Calculated properties

At the DFT-r2SCAN level, Fe migration by the vacancy mechanism in MoC (P-6m2) (on Mo's site, paired with a vacancy of Mo) shows a Bader charge of Fe in the lowest-energy configuration of 0.76 e, a m_Fe, lowest-energy state of 1.44 Bohr magnetons, a ground-state relaxation volume of -6.1 Å3 and a d<sub>min</sub>(Fe-C) in the lowest-energy configuration of 2.04 Å. At the DFT-r2SCAN level, cleavage through a sheet of Fe on Co sites in the (111) plane of CoSi2 (Fm-3m) (fluorite-type structure, 2.05 Fe per nm² or 1 per 4 primitive cells of the plane, neutral cell, cut between atomic planes 1.53 Å apart, with Si outermost on both sides, with Fe in the crystal before cleaving) shows a partial charge on iron from Bader analysis of -0.99 e, a nearest Fe–Si separation of 2.3 Å, a local magnetic moment on Fe of 0.25 Bohr magnetons and an expansion perpendicular to the sheet of -0.02 Å.